Calculated properties

Q: What does r2SCAN give for Au2Ga2Bi in I4/mmm?
A: The Bi 6s electron count per atom (filled states) is 1.9, the centroid of the occupied Bi 6s PDOS (EF = 0) is -10.76 eV, the Bi 6p electron count per atom (filled states) is 3.1 and the centroid of the occupied Bi 6p PDOS (EF = 0) is -2.99 eV.

Task: estimate the r2SCAN result for HfIn₅Rh in #123.
Answer: maximum ρλ over the transport axes 26.6 ×10⁻¹⁶ Ω m²

Task: estimate the r2SCAN+rVV10 result for AuCsSe₃Ti in #12.
Answer: electric field gradient Vzz at Cs 4.82 ×10²¹ V/m², electric field gradient asymmetry η at the cesium nucleus 0.04, Cs quadrupolar coupling constant CQ (absolute value) 0.400 MHz, highest nuclear quadrupole resonance frequency of cesium 0.086 MHz, electric field gradient Vzz at Ti 2.49 ×10²¹ V/m² and electric field gradient asymmetry η at the titanium nucleus 0.12

Q: What does r2SCAN give for Au₂Mg₃RhY₃ in #189?
A: The Y 4d electron count per atom (filled states) is 2.2, the centroid of the occupied Y 4d PDOS (EF = 0) is -2.13 eV, the Rh 4d electron count per atom (filled states) is 8.8, the centroid of the occupied Rh 4d PDOS (EF = 0) is -2.28 eV, the Au 5d electron count per atom (filled states) is 9.6 and the centroid of the occupied Au 5d PDOS (EF = 0) is -5.27 eV.